Simulation summary

When B2IrLa2N2Ni [No. 115] is calculated with r2SCAN, the real part of the relative permittivity at 633 nm is 5.3 and the imaginary part of the dielectric constant at a wavelength of 633 nm is 9.5.
When Cu2Ga2Hf2NiPd [No. 115] is calculated with r2SCAN, the spectral position of the reflectivity minimum is 410 nm and the reflectance at the dip is 39 %.
When K2MoO9P2 [No. 15] is calculated with r2SCAN, the average atomic basin volume of potassium from Bader analysis is 20.3 Å^3, the average atomic basin volume of molybdenum from Bader analysis is 9.0 Å^3, the average atomic basin volume of phosphorus from Bader analysis is 2.8 Å^3 and the average atomic basin volume of oxygen from Bader analysis is 17.0 Å^3.
We ran r2SCAN on Au2Pd3Pt [No. 123] and found that its elastic constant C11 is 263 GPa, its elastic constant C12 is 130 GPa, its elastic constant C13 is 167 GPa, its elastic constant C33 is 218 GPa, its elastic constant C44 is 69.3 GPa and its elastic constant C66 is 35.4 GPa.
When In2Nb2Ru3 [No. 166] is calculated with r2SCAN, the spectral position of the reflectivity minimum is 570 nm and the reflectance at the dip is 49 %.
When C12H6N4O2Zn [Pc] is calculated with r2SCAN+rVV10, the K_0 is 25 GPa.
When InYbZn [No. 194] is calculated with r2SCAN, the elastic constant C11 is 129 GPa, the elastic constant C12 is 36.4 GPa, the elastic constant C13 is 30.0 GPa, the elastic constant C33 is 64.5 GPa and the elastic constant C44 is 37.2 GPa.
We ran r2SCAN on Fe2Te4V [No. 12] and found that its Fe–Te nearest-neighbor distance is 2.63 Å and its V–Te nearest-neighbor distance is 2.79 Å.
When Rh3Sr4Zn [No. 25] is calculated with r2SCAN, the largest sphere-integrated spin magnetisation is 0.30 μB.
We ran r2SCAN on Ga4InPt3Y2 [No. 115] and found that its average atomic basin volume of yttrium from Bader analysis is 16.1 Å^3, its average atomic basin volume of platinum from Bader analysis is 25.8 Å^3, its average atomic basin volume of indium from Bader analysis is 19.7 Å^3 and its average atomic basin volume of gallium from Bader analysis is 15.4 Å^3.
We ran r2SCAN+U shifted to the HSE06 gap on GeMnO6Ti [No. 102] and found that its refractive index in the long-wavelength limit is 2.39, its ε_∞ is 5.73, its real refractive index (589 nm) is 2.52, its birefringence in the long-wavelength limit is 0.157, its birefringence (λ = 589 nm) is 0.162 and its direct-transition absorption onset at α = 1 × 10⁴ cm⁻¹ is 3.09 eV.
When C12H12O6P2 [No. 14] is calculated with r2SCAN+rVV10, the H–O nearest-neighbor distance is 1.01 Å, the C–H nearest-neighbor distance is 1.08 Å, the shortest C–C distance is 1.39 Å and the P–O nearest-neighbor distance is 1.51 Å.
We ran r2SCAN on NbRh3Zn2 [P4/mmm] and found that its C_abs/V of a small sphere in water (400–700 nm) is 11 μm²/μm³ and its C_abs/V of a small sphere in water (700–1350 nm) is 4.7 μm²/μm³.
When VPd9Zn2 [P4/mmm] is calculated with r2SCAN, the elastic constant C11 is 214 GPa, the elastic constant C12 is 162 GPa, the elastic constant C13 is 154 GPa, the elastic constant C33 is 209 GPa, the elastic constant C44 is 81.7 GPa and the elastic constant C66 is 87.3 GPa.
We ran r2SCAN on N2SZnZr4 [No. 187] and found that its mean atoms-in-molecules (AIM) charge on Zn is -1.15 e, its mean atoms-in-molecules (AIM) charge on Zr is 1.65 e, its mean atoms-in-molecules (AIM) charge on N is -1.99 e and its mean atoms-in-molecules (AIM) charge on S is -1.47 e.
When Ca4In3 [R-3] is calculated with r2SCAN, the bare intraband plasma frequency ħω_p is 2.72 eV, the lowest bulk plasmon energy is 11.11 eV, the −Re(ε)/Im(ε) at a wavelength of 633 nm is 0.57, the solar energy absorption of an opaque layer is 35 %, the luminous transmittance of a 10 nm thick film is 34 % and the hyperbolic window width is 0.00 eV.